Computed values

Calculations on a Sn dopant on a Hf site neighboring a W dopant on a Hf site (SnHf–WHf) in monoclinic hafnium oxide (charge +2, atom: W with 7 O at 1.87 to 2.23 Å, part of the defect) with DFT-r2SCAN yield a net Bader charge on W in the ground state of 3.05 e.
Calculations on a surface W atom (bonded to H and 10 W, and to Al of the adsorbate; level with the adsorbate-free surface's top heavy atom) beside the adsorbed product of the step AlHMe2 → AlMe2* + H* on bare W(110) (coverage 0.88 per nm²) with r2SCAN on r2SCAN+rVV10 geometries (remark: the product may have lower forms) yield a net Bader charge of the tungsten atom in the ground state of 0.08 e and a Bader charge on core-ionised W, counting the hole's positive charge of -0.51 e.
With DFT-r2SCAN, we obtain for a W atom (bonded to 1 O at 2.16 Å, 1 Si at 2.61 Å and 8 W at 2.65 to 3.25 Å; 2.0 Å from the defect's centre; in the electrode's outer plane) at an O vacancy (1.7 Å into the amorphous SiO2 from the electrode's outer plane) in a stack of a-SiO2 between two W(110) contacts (1.8 extra O/nm²) (remark: one small model of the interface; the stack has a lower, rebuilt form) a ground-state net Bader charge on the tungsten atom of 0.22 e.
Calculations on an added W atom in a-GeS2 (total charge 0, sample mean over the set of cells) with DFT-r2SCAN (remark: a learned potential made the glass; a saddle is unconfirmed) yield a Q_Bader(W) at the saddle point of the migration path of 1.54 e, a total magnetic moment at the transition state of migration of 0.0 μ_B, a closest-atom distance from W in the transition-state configuration for migration of 2.10 angstrom and an elastic strain energy of the glass network at the migration transition state of 6.68 eV.
Calculations on an added W atom in Mo2N [I41/amd] (having taken the site of one Mo, which it pushed off) with DFT-r2SCAN yield a Bader charge on W of 0.87 e, a W site moment, m(W) of 0 μ_B, a trace of the relaxation volume tensor of 21.5 Å³, a nearest W–N separation of 2.09 angstrom and a nearest W–Mo separation of 2.61 angstrom.
With r2SCAN on r2SCAN+rVV10 geometries, we obtain for a W atom (in C10H24N3W; bonded to 3 N, and to N of the surface) of the adsorbed product of the step W(NtBu)2(NMe2)2 → W(NtBu)2(NMe2)* + NMe2* on clean TiN(100) (surface concentration Γ = 0.86 nm⁻²) (remark: the product may have lower forms) a net Bader charge of the tungsten atom in the ground state of 1.83 e, a Bader charge on core-ionised W, counting the hole's positive charge of 1.42 e and an extra electrons in the adsorbate's Bader volumes with the core hole relative to the ground state (overestimate of charge transfer) of 1.09.